Calculated properties

When TaCu2SmSr2O8 (P4/mmm, No. 123) is calculated with r2SCAN and HSE06, the optical dielectric constant is 4.59, the refractive index n is 2.14, the birefringence Δn is 0.162, the optical reflectivity at photon energies below E_g is 0.132, the electronic polarizability is 23.0 Å³ per formula unit and the highest polar LO phonon frequency is 786 cm⁻¹.